Computed values

rev-vdW-DF2 run on CH4 adsorbed on δ-Ni2Si(100) (b < a < c setting) with Ni termination (remark: this method missed its lab check on binding energies) finished: harmonic free energy of adsorption at 10 Pa (200 °C) = 0.65 eV, harmonic free energy of adsorption at 10 Pa (300 °C) = 0.83 eV, harmonic free energy of adsorption at 10 Pa (400 °C) = 1.00 eV
rev-vdW-DF2 run on Al(acac)Cl2 on the Al/Sc-terminated Al3Sc(111) surface, acac: acetylacetonate (remark: this method missed its lab check on binding energies) finished: harmonic free energy of adsorption at 10 Pa (200 °C) = -0.42 eV, harmonic free energy of adsorption at 10 Pa (300 °C) = -0.11 eV, harmonic free energy of adsorption at 10 Pa (400 °C) = 0.19 eV
optB88-vdW//rev-vdW-DF2 run on cyclic CH2CH2CH2CH2CH2 adsorbed on the Ru(10-11) surface (remark: the same calculation in rev-vdW-DF2 missed its lab check on binding energies) finished: harmonic free energy of adsorption at 10 Pa (200 °C) = 0.38 eV, harmonic free energy of adsorption at 10 Pa (300 °C) = 0.61 eV, harmonic free energy of adsorption at 10 Pa (400 °C) = 0.85 eV
rev-vdW-DF2 run on SiF4/MoSi2(110) (tetragonal phase, Mo/Si-terminated) (remark: this method missed its lab check on binding energies) finished: harmonic free energy of adsorption at 10 Pa (200 °C) = 0.81 eV, harmonic free energy of adsorption at 10 Pa (300 °C) = 1.02 eV, harmonic free energy of adsorption at 10 Pa (400 °C) = 1.22 eV
r2SCAN+rVV10//rev-vdW-DF2 run on CHCOH on Co(0001) (remark: the same calculation in rev-vdW-DF2 missed its lab check on binding energies) finished: harmonic free energy of adsorption at 10 Pa (200 °C) = -2.11 eV, harmonic free energy of adsorption at 10 Pa (300 °C) = -1.83 eV, harmonic free energy of adsorption at 10 Pa (400 °C) = -1.56 eV
RPBE//rev-vdW-DF2 run on Al(N(CH3)2)2Cp adsorbed on Al-terminated θ-CuAl2(001) (remark: the same calculation in rev-vdW-DF2 missed its lab check on binding energies) finished: harmonic free energy of adsorption at 10 Pa (200 °C) = 0.66 eV, harmonic free energy of adsorption at 10 Pa (300 °C) = 0.99 eV, harmonic free energy of adsorption at 10 Pa (400 °C) = 1.32 eV
optB88-vdW//rev-vdW-DF2 run on HCN on Rh(211) (remark: the same calculation in rev-vdW-DF2 missed its lab check on binding energies) finished: harmonic free energy of adsorption at 10 Pa (200 °C) = -0.80 eV, harmonic free energy of adsorption at 10 Pa (300 °C) = -0.54 eV, harmonic free energy of adsorption at 10 Pa (400 °C) = -0.28 eV
optB88-vdW//rev-vdW-DF2 run on CH3CH(CH3)NCH2(ads) on NiSi(111) with Ni/Si termination (remark: the same calculation in rev-vdW-DF2 missed its lab check on binding energies) finished: harmonic free energy of adsorption at 10 Pa (200 °C) = -1.05 eV, harmonic free energy of adsorption at 10 Pa (300 °C) = -0.76 eV, harmonic free energy of adsorption at 10 Pa (400 °C) = -0.47 eV
optB88-vdW//rev-vdW-DF2 run on Ti(C6H6)2/C54-TiSi2(111) (Si-terminated) (remark: the same calculation in rev-vdW-DF2 missed its lab check on binding energies) finished: harmonic free energy of adsorption at 10 Pa (200 °C) = 0.21 eV, harmonic free energy of adsorption at 10 Pa (300 °C) = 0.48 eV, harmonic free energy of adsorption at 10 Pa (400 °C) = 0.74 eV
optB88-vdW//rev-vdW-DF2 run on BHF2 on Mo(321) (remark: the same calculation in rev-vdW-DF2 missed its lab check on binding energies) finished: harmonic free energy of adsorption at 10 Pa (200 °C) = 0.05 eV, harmonic free energy of adsorption at 10 Pa (300 °C) = 0.30 eV, harmonic free energy of adsorption at 10 Pa (400 °C) = 0.54 eV
rev-vdW-DF2 run on Ni(tmeda)Cl2 adsorbed on Si-terminated NiSi2(111), tmeda: tetramethylethylenediamine (remark: this method missed its lab check on binding energies; some starts fell apart, so it may be short-lived) finished: harmonic free energy of adsorption at 10 Pa (200 °C) = -0.30 eV, harmonic free energy of adsorption at 10 Pa (300 °C) = -0.04 eV, harmonic free energy of adsorption at 10 Pa (400 °C) = 0.22 eV
rev-vdW-DF2 run on Co(CH2CHCH2)(CO)3 adsorbed on Al/Co-terminated CoAl(110) (remark: this method missed its lab check on binding energies) finished: harmonic free energy of adsorption at 10 Pa (200 °C) = 0.70 eV, harmonic free energy of adsorption at 10 Pa (300 °C) = 0.98 eV, harmonic free energy of adsorption at 10 Pa (400 °C) = 1.27 eV